Calculated properties

Task: estimate the transition-state theory on optB88-vdW//r2SCAN+rVV10 result for bis(cyclopentadienyl)ruthenium adsorbed on a full inhibitor layer of butanethiol (bound by BuSH → C4H9S* + ½ H2; 5.7 per nm²) on bare (0001) face of ruthenium (1.57 nm² periodic slab, gas held at 10 Pa) (remark: not checked against measurements; with estimated vibrations).
Answer: log10(equilibrium coverage) of the molecularly adsorbed species at 250 °C, as a fraction of sites and with reactions neglected -5.9

Q: What does PBEsol ΔSCF on r2SCAN+rVV10 geometries give for a C atom (bonded to 2 H, C and S) of intact adsorbed EtSH on amorphous Al2O3 with 7.2 F per nm² (coverage 0.90 per nm²) (remark: not checked against measurements; one small patch, and a learned potential made the glass; the surface is metastable, as it has a lower form; a bond of the surface opens)?
A: The core-level C 1s binding-energy shift (relative to C bonded to 2 H, C and S in gaseous EtSH) is 0.61 eV.

Task: estimate the r2SCAN+rVV10 with HSE06 band edges result for F on S's site in 2H-WS2 [P63/mmc] (remark: this method missed its lab check on levels).
Answer: zero-phonon line energy E_ZPL for capture of an electron by the defect with charge +1 0.80 eV, Franck-Condon shift dFC for capture of an electron by a center of charge +1 0.39 eV, average phonon energy ⟨ħω⟩ for electron trapping at a defect of charge +1 25 meV, lower bound on the Huang–Rhys factor S for electron capture in charge state +1 15.5, classical nonradiative multiphonon (NMP) barrier for electron capture in charge state +1 0.11 eV and FWHM at room temperature of the luminescence from electron capture by a centre of charge +1 0.35 eV

Task: estimate the HSE06 result for the nitrogen–hydrogen complex (N_C–Hᵢ) in 4H-SiC (4H polytype, charge +1, spin 1/2, on the quasi-cubic site of C, about Cs symmetry, nucleus: Si with 4 C at 1.87 to 1.89 Å, 2.46 Å from the atom with the most spin) (remark: this charge is never the stable one; the isotropic part lacks core polarization).
Answer: eigenvalue of A(²⁹Si) closest to zero -21.3 MHz, ²⁹Si A-tensor principal component of second-largest magnitude -21.7 MHz and largest-magnitude principal value of the ²⁹Si hyperfine tensor -27.2 MHz

Q: What does PBEsol on r2SCAN geometries give for the recoil ejection of H from the surface of pristine Cu(111) after an uptake of 6.1 H atoms nm⁻² (outermost surface H, 3-fold coordinated to Cu, kicked straight out along the normal, lateral cell area 0.66 nm², 0 K) (remark: the same calculation in r2SCAN missed its lab check on differences between elements' cohesive energies)?
A: The unrelaxed removal energy of neutral H (all atoms fixed) is 2.81 eV.

Task: estimate the RPBE result for the Σ83(119)[11̄0] symmetric tilt grain boundary in fcc aluminum (remark: the same calculation in r2SCAN missed its lab check).
Answer: grain boundary energy 0.434 J m-2

Q: What does PBE0-D3(BJ)//ωB97X-D3(BJ) give for the gas-phase oxidative addition WCp2 + H2 → WH2Cp2 (remark: the same calculation in ωB97M-V missed its lab check on transition metals' reaction enthalpies; strong spin-orbit coupling is left out)?
A: The ΔrH(298 K) is -168.6 kJ mol⁻¹.

Task: estimate the r2SCAN-D4//ωB97X-D3(BJ) result for gaseous RuBr2⁺ (quartet, cation of: ruthenium dibromide) (remark: a ground state's spin is unsure).
Answer: sextet–quartet electronic energy gap, E(sextet) − E(quartet) -0.02 eV